Simulation summary

transition-state theory on r²SCAN-D4//PBE0-D3(BJ) gives the gas-phase reaction La(iBu)3 → LaH(iBu)2 + Me2C=CH2 (remark: not checked against measurements; the saddle lies below the separated products) a log10 of the high-pressure-limit unimolecular rate constant k∞ in s⁻¹ at 200 °C of 5.9, a log10 of the high-pressure-limit unimolecular rate constant k∞ in s⁻¹ at 300 °C of 7.3 and a log10 of the high-pressure-limit unimolecular rate constant k∞ in s⁻¹ at 400 °C of 8.3. transition-state theory on PBE0-D3(BJ) gives the gas-phase reaction SeH(tBu) → SeH2 + Me2C=CH2 (remark: not checked against measurements) a log10 of the high-pressure-limit unimolecular rate constant k∞ in s⁻¹ at 200 °C of -9.0, a log10 of the high-pressure-limit unimolecular rate constant k∞ in s⁻¹ at 300 °C of -5.0 and a log10 of the high-pressure-limit unimolecular rate constant k∞ in s⁻¹ at 400 °C of -2.1. transition-state theory on ωB97M-V//PBE0-D3(BJ) gives the gas-phase reaction Pb(OiPr)4 → PbH(OiPr)3 + Me2CO (remark: not checked against measurements) a log10 of the high-pressure-limit unimolecular rate constant k∞ in s⁻¹ at 200 °C of -5.6, a log10 of the high-pressure-limit unimolecular rate constant k∞ in s⁻¹ at 300 °C of -2.0 and a log10 of the high-pressure-limit unimolecular rate constant k∞ in s⁻¹ at 400 °C of 0.5. transition-state theory on PBE0-D3(BJ) gives the gas-phase reaction Mo(O)HCl2 → MoOCl + HCl (remark: not checked against measurements; the saddle lies below the separated products; the products need a change of spin) a log10 of the high-pressure-limit unimolecular rate constant k∞ in s⁻¹ at 200 °C of -11.1, a log10 of the high-pressure-limit unimolecular rate constant k∞ in s⁻¹ at 300 °C of -6.7 and a log10 of the high-pressure-limit unimolecular rate constant k∞ in s⁻¹ at 400 °C of -3.7. transition-state theory on CCSD(T)//PBE0-D3(BJ) predicts that the gas-phase reaction P(NHMe)3 → PH(NHMe)2 + HN=CH2 (remark: not checked against measurements) has a log10 of the high-pressure-limit unimolecular rate constant k∞ in s⁻¹ at 200 °C of -17.6, a log10 of the high-pressure-limit unimolecular rate constant k∞ in s⁻¹ at 300 °C of -12.2 and a log10 of the high-pressure-limit unimolecular rate constant k∞ in s⁻¹ at 400 °C of -8.4. transition-state theory on CCSD(T)//PBE0-D3(BJ) gives the gas-phase reaction ZnCl(NiPr2) → ZnCl(NHiPr) + propene (remark: not checked against measurements) a log10 of the high-pressure-limit unimolecular rate constant k∞ in s⁻¹ at 200 °C of -16.7, a log10 of the high-pressure-limit unimolecular rate constant k∞ in s⁻¹ at 300 °C of -11.5 and a log10 of the high-pressure-limit unimolecular rate constant k∞ in s⁻¹ at 400 °C of -7.8. transition-state theory on CCSD(T)//PBE0-D3(BJ) predicts that the gas-phase reaction Ag(OMe) → AgH + HCHO (remark: not checked against measurements) has a log10 of the high-pressure-limit unimolecular rate constant k∞ in s⁻¹ at 200 °C of 0.4, a log10 of the high-pressure-limit unimolecular rate constant k∞ in s⁻¹ at 300 °C of 2.7 and a log10 of the high-pressure-limit unimolecular rate constant k∞ in s⁻¹ at 400 °C of 4.3. transition-state theory on ωB97M-V//PBE0-D3(BJ) gives the gas-phase reaction HfCl3(NHEt) → HfCl3(NH2) + C2H4 (remark: not checked against measurements) a log10 of the high-pressure-limit unimolecular rate constant k∞ in s⁻¹ at 200 °C of -21.2, a log10 of the high-pressure-limit unimolecular rate constant k∞ in s⁻¹ at 300 °C of -15.0 and a log10 of the high-pressure-limit unimolecular rate constant k∞ in s⁻¹ at 400 °C of -10.7. transition-state theory on r²SCAN-D4//PBE0-D3(BJ) predicts that the gas-phase reaction CdEt2 → CdHEt + C2H4 (remark: not checked against measurements) has a log10 of the high-pressure-limit unimolecular rate constant k∞ in s⁻¹ at 200 °C of -9.1, a log10 of the high-pressure-limit unimolecular rate constant k∞ in s⁻¹ at 300 °C of -5.2 and a log10 of the high-pressure-limit unimolecular rate constant k∞ in s⁻¹ at 400 °C of -2.5. transition-state theory on CCSD(T)//ωB97M-V predicts that the gas-phase reaction SeH(CF3) → Se + CHF3 (remark: not checked against measurements; the products need a change of spin) has a log10 of the high-pressure-limit unimolecular rate constant k∞ in s⁻¹ at 200 °C of -16.0, a log10 of the high-pressure-limit unimolecular rate constant k∞ in s⁻¹ at 300 °C of -11.0 and a log10 of the high-pressure-limit unimolecular rate constant k∞ in s⁻¹ at 400 °C of -7.4. transition-state theory on CCSD(T)//PBE0-D3(BJ) predicts that the gas-phase reaction SnCl3(NHEt) → SnHCl3 + HN=CHMe (remark: not checked against measurements) has a log10 of the high-pressure-limit unimolecular rate constant k∞ in s⁻¹ at 200 °C of -12.8, a log10 of the high-pressure-limit unimolecular rate constant k∞ in s⁻¹ at 300 °C of -8.2 and a log10 of the high-pressure-limit unimolecular rate constant k∞ in s⁻¹ at 400 °C of -5.0. transition-state theory on CCSD(T)//PBE0-D3(BJ) predicts that the gas-phase reaction Se(iPr)2 → SeH(iPr) + propene (remark: not checked against measurements) has a log10 of the high-pressure-limit unimolecular rate constant k∞ in s⁻¹ at 200 °C of -12.6, a log10 of the high-pressure-limit unimolecular rate constant k∞ in s⁻¹ at 300 °C of -7.8 and a log10 of the high-pressure-limit unimolecular rate constant k∞ in s⁻¹ at 400 °C of -4.5. transition-state theory on CCSD(T)//PBE0-D3(BJ) predicts that the gas-phase reaction GeMe3(NHtBu) → GeMe3(NH2) + Me2C=CH2 (remark: not checked against measurements) has a log10 of the high-pressure-limit unimolecular rate constant k∞ in s⁻¹ at 200 °C of -17.6, a log10 of the high-pressure-limit unimolecular rate constant k∞ in s⁻¹ at 300 °C of -12.2 and a log10 of the high-pressure-limit unimolecular rate constant k∞ in s⁻¹ at 400 °C of -8.4. transition-state theory on PBE0-D3(BJ) gives the gas-phase reaction InH2Et → InH3 + C2H4 (remark: not checked against measurements) a log10 of the high-pressure-limit unimolecular rate constant k∞ in s⁻¹ at 200 °C of -3.6, a log10 of the high-pressure-limit unimolecular rate constant k∞ in s⁻¹ at 300 °C of -0.7 and a log10 of the high-pressure-limit unimolecular rate constant k∞ in s⁻¹ at 400 °C of 1.3. transition-state theory on PBE0-D3(BJ) predicts that the gas-phase reaction BCl2(NHMe) → BHCl2 + HN=CH2 (remark: not checked against measurements) has a log10 of the high-pressure-limit unimolecular rate constant k∞ in s⁻¹ at 200 °C of -17.3, a log10 of the high-pressure-limit unimolecular rate constant k∞ in s⁻¹ at 300 °C of -12.0 and a log10 of the high-pressure-limit unimolecular rate constant k∞ in s⁻¹ at 400 °C of -8.3. transition-state theory on ωB97M-V//PBE0-D3(BJ) predicts that the gas-phase reaction IrHBr2 → IrBr + HBr (remark: not checked against measurements; the saddle lies below the separated products; spin-orbit coupling is treated only roughly) has a log10 of the high-pressure-limit unimolecular rate constant k∞ in s⁻¹ at 200 °C of -9.3, a log10 of the high-pressure-limit unimolecular rate constant k∞ in s⁻¹ at 300 °C of -4.8 and a log10 of the high-pressure-limit unimolecular rate constant k∞ in s⁻¹ at 400 °C of -1.7. transition-state theory on PBE0-D3(BJ) predicts that the gas-phase reaction Mo(NEtMe)5 → Mo(NHMe)(NEtMe)4 + C2H4 (remark: not checked against measurements) has a log10 of the high-pressure-limit unimolecular rate constant k∞ in s⁻¹ at 200 °C of -16.1, a log10 of the high-pressure-limit unimolecular rate constant k∞ in s⁻¹ at 300 °C of -11.0 and a log10 of the high-pressure-limit unimolecular rate constant k∞ in s⁻¹ at 400 °C of -7.5. transition-state theory on r²SCAN-D4//PBE0-D3(BJ) gives the gas-phase reaction ZnH(OiPr) → ZnH(OH) + propene (remark: not checked against measurements) a log10 of the high-pressure-limit unimolecular rate constant k∞ in s⁻¹ at 200 °C of -12.4, a log10 of the high-pressure-limit unimolecular rate constant k∞ in s⁻¹ at 300 °C of -7.8 and a log10 of the high-pressure-limit unimolecular rate constant k∞ in s⁻¹ at 400 °C of -4.5. transition-state theory on PBE0-D3(BJ) predicts that the gas-phase reaction Al(NHtBu)3 → Al(NH2)(NHtBu)2 + Me2C=CH2 (remark: not checked against measurements) has a log10 of the high-pressure-limit unimolecular rate constant k∞ in s⁻¹ at 200 °C of -16.1, a log10 of the high-pressure-limit unimolecular rate constant k∞ in s⁻¹ at 300 °C of -10.9 and a log10 of the high-pressure-limit unimolecular rate constant k∞ in s⁻¹ at 400 °C of -7.2. transition-state theory on ωB97M-V//PBE0-D3(BJ) gives the gas-phase reaction TaCl4(NMe2) → TaHCl4 + MeN=CH2 (remark: not checked against measurements; the saddle lies below the separated products) a log10 of the high-pressure-limit unimolecular rate constant k∞ in s⁻¹ at 200 °C of -7.1, a log10 of the high-pressure-limit unimolecular rate constant k∞ in s⁻¹ at 300 °C of -3.6 and a log10 of the high-pressure-limit unimolecular rate constant k∞ in s⁻¹ at 400 °C of -1.1. transition-state theory on PBE0-D3(BJ) predicts that the gas-phase reaction BH2(OiPr) → BH2(OH) + propene (remark: not checked against measurements) has a log10 of the high-pressure-limit unimolecular rate constant k∞ in s⁻¹ at 200 °C of -12.9, a log10 of the high-pressure-limit unimolecular rate constant k∞ in s⁻¹ at 300 °C of -8.1 and a log10 of the high-pressure-limit unimolecular rate constant k∞ in s⁻¹ at 400 °C of -4.7. transition-state theory on r²SCAN-D4//PBE0-D3(BJ) gives the gas-phase reaction TaF4(NEt2) → TaHF4 + EtN=CHMe (remark: not checked against measurements; the saddle lies below the separated products) a log10 of the high-pressure-limit unimolecular rate constant k∞ in s⁻¹ at 200 °C of -5.3, a log10 of the high-pressure-limit unimolecular rate constant k∞ in s⁻¹ at 300 °C of -2.0 and a log10 of the high-pressure-limit unimolecular rate constant k∞ in s⁻¹ at 400 °C of 0.3. transition-state theory on ωB97M-V//PBE0-D3(BJ) predicts that the gas-phase reaction TeH(OEt) → TeH(OH) + C2H4 (remark: not checked against measurements) has a log10 of the high-pressure-limit unimolecular rate constant k∞ in s⁻¹ at 200 °C of -14.7, a log10 of the high-pressure-limit unimolecular rate constant k∞ in s⁻¹ at 300 °C of -9.7 and a log10 of the high-pressure-limit unimolecular rate constant k∞ in s⁻¹ at 400 °C of -6.2. transition-state theory on ωB97M(2)//PBE0-D3(BJ) gives the gas-phase reaction SnH3Cl → SnH2 + HCl (remark: not checked against measurements) a log10 of the high-pressure-limit unimolecular rate constant k∞ in s⁻¹ at 200 °C of -9.5, a log10 of the high-pressure-limit unimolecular rate constant k∞ in s⁻¹ at 300 °C of -5.4 and a log10 of the high-pressure-limit unimolecular rate constant k∞ in s⁻¹ at 400 °C of -2.5. transition-state theory on ωB97M-V//PBE0-D3(BJ) gives the gas-phase reaction GeH3Ph → GeH2 + C6H6 (remark: not checked against measurements) a log10 of the high-pressure-limit unimolecular rate constant k∞ in s⁻¹ at 200 °C of -13.7, a log10 of the high-pressure-limit unimolecular rate constant k∞ in s⁻¹ at 300 °C of -9.0 and a log10 of the high-pressure-limit unimolecular rate constant k∞ in s⁻¹ at 400 °C of -5.6. transition-state theory on ωB97M-V//PBE0-D3(BJ) predicts that the gas-phase reaction ZnMe(NHEt) → ZnHMe + HN=CHMe (remark: not checked against measurements) has a log10 of the high-pressure-limit unimolecular rate constant k∞ in s⁻¹ at 200 °C of -5.8, a log10 of the high-pressure-limit unimolecular rate constant k∞ in s⁻¹ at 300 °C of -2.5 and a log10 of the high-pressure-limit unimolecular rate constant k∞ in s⁻¹ at 400 °C of -0.1. transition-state theory on CCSD(T)//PBE0-D3(BJ) predicts that the gas-phase reaction SeHF → Se + HF (remark: not checked against measurements; the products need a change of spin) has a log10 of the high-pressure-limit unimolecular rate constant k∞ in s⁻¹ at 200 °C of -8.9, a log10 of the high-pressure-limit unimolecular rate constant k∞ in s⁻¹ at 300 °C of -5.0 and a log10 of the high-pressure-limit unimolecular rate constant k∞ in s⁻¹ at 400 °C of -2.2. transition-state theory on r²SCAN-D4//PBE0-D3(BJ) gives the gas-phase reaction SbH2F → SbH + HF (remark: not checked against measurements; the products need a change of spin) a log10 of the high-pressure-limit unimolecular rate constant k∞ in s⁻¹ at 200 °C of -10.4, a log10 of the high-pressure-limit unimolecular rate constant k∞ in s⁻¹ at 300 °C of -6.2 and a log10 of the high-pressure-limit unimolecular rate constant k∞ in s⁻¹ at 400 °C of -3.2. transition-state theory on CCSD(T)//PBE0-D3(BJ) gives the gas-phase reaction In(NEt2) → InH + EtN=CHMe (remark: not checked against measurements; the saddle lies below the separated products) a log10 of the high-pressure-limit unimolecular rate constant k∞ in s⁻¹ at 200 °C of 0.4, a log10 of the high-pressure-limit unimolecular rate constant k∞ in s⁻¹ at 300 °C of 2.8 and a log10 of the high-pressure-limit unimolecular rate constant k∞ in s⁻¹ at 400 °C of 4.5. transition-state theory on PBE0-D3(BJ) predicts that the gas-phase reaction GeMe3(nBu) → GeHMe3 + C4H8 (C4H8: 1-butene) (remark: not checked against measurements) has a log10 of the high-pressure-limit unimolecular rate constant k∞ in s⁻¹ at 200 °C of -27.3, a log10 of the high-pressure-limit unimolecular rate constant k∞ in s⁻¹ at 300 °C of -20.1 and a log10 of the high-pressure-limit unimolecular rate constant k∞ in s⁻¹ at 400 °C of -15.1. transition-state theory on PBE0-D3(BJ) predicts that the gas-phase reaction Ga(NMe2) → GaH + MeN=CH2 (remark: not checked against measurements; the saddle lies below the separated products) has a log10 of the high-pressure-limit unimolecular rate constant k∞ in s⁻¹ at 200 °C of -3.1, a log10 of the high-pressure-limit unimolecular rate constant k∞ in s⁻¹ at 300 °C of -0.1 and a log10 of the high-pressure-limit unimolecular rate constant k∞ in s⁻¹ at 400 °C of 2.0. transition-state theory on PBE0-D3(BJ) gives the gas-phase reaction AlH2(OEt) → AlH3 + MeCHO (remark: not checked against measurements; the saddle lies below the separated products) a log10 of the high-pressure-limit unimolecular rate constant k∞ in s⁻¹ at 200 °C of -5.0, a log10 of the high-pressure-limit unimolecular rate constant k∞ in s⁻¹ at 300 °C of -1.1 and a log10 of the high-pressure-limit unimolecular rate constant k∞ in s⁻¹ at 400 °C of 1.7.